DFT results

At the transition-state theory on PBEsol with r2SCAN+rVV10's prefactor level, a single adsorbed Cu atom on Cu(111) with N coadsorbed at 0.25 ML (remark: not checked against measurements; the added element's arrangement is assumed) shows a rate per path of hopping in the easiest direction (25 °C) of 0.0026 s⁻¹, a rate per path of hopping in the easiest direction (100 °C) of 3.3 s⁻¹, a rate per path of hopping in the easiest direction (250 °C) of 11000 s⁻¹ and a rate per path of hopping in the easiest direction (400 °C) of 1e+06 s⁻¹.